orthorhombic AlAsGaSb(100) slab (Pmm2, orthorhombic), 14.6 Å film by HSE06 -> E_vac − E_VBM 5.07 eV
trigonal F6Li2Te(11-20) slab (P-31m, trigonal), 10.1 Å film by HSE06 -> E_vac − E_VBM 8.63 eV
monoclinic IrO4Ta(100) slab (C2/m, monoclinic), 17.8 Å film by r2SCAN+D3(BJ)-ATM -> E_vac − E_VBM 6.51 eV
tetragonal Cl5Cs2NbSe(100) slab (I4mm, tetragonal), 7.3 Å film by HSE12 -> E_vac − E_VBM 7.19 eV
rhombohedral AsGaIn3Sb3(11-20) slab (R3m, rhombohedral), 4.5 Å film by r2SCAN -> E_vac − E_VBM 5.10 eV
orthorhombic F8Ni2SrZn(010) slab (Cmmm, orthorhombic), 10.5 Å film by r2SCAN -> E_vac − E_VBM 6.31 eV
monoclinic Cd3Hg2S3Se2(100) slab (C2, monoclinic), 14.1 Å film by HSEsol -> E_vac − E_VBM 6.49 eV
rhombohedral Hf3SSe2Te3 (R3, rhombohedral), 2D sheet, 1 layer by HSE06+D3(BJ) -> E_vac − E_VBM 5.04 eV
Mo3Se10W2, P-on-Se substitution (site 2 of 5) in a sheet, 1 in 20 by HSE06 -> E_vac − E_VBM 5.56 eV
PbCd2ZnSe4 (Cm), (010) surface, 4.2 Å film by r2SCAN -> E_vac − E_VBM 5.70 eV
CdHgO2 (R-3m), (11-20) surface, 3.5 Å film by HSE06 -> E_vac − E_VBM 6.67 eV
tetragonal CuOSSc(101) slab (P4/nmm, tetragonal), 13.2 Å film by r2SCAN (remark: doubtful: the cells may differ in a second way, such as a distortion that only some of them made, so their differences needn't come from the stated change) -> E_vac − E_VBM 4.51 eV